First-principles data

Calculations on a film of La2Ni3 on 3C-SiC (110) with r²SCAN yield an interface energy of 1.36 J/m².
Calculations on a film of TiFe2 on ZnO (0001) with r²SCAN yield an interface energy of -2.29 J/m².